Computed values

crystal & space group & case & theory & remark & substitution energy E_sub [eV] \\
\hline
InAlPAs & R3m & Hg substituting for In, 1 in 7 & revTPSS & doubtful: it includes the strain energy of another functional's geometry & 1.56 \\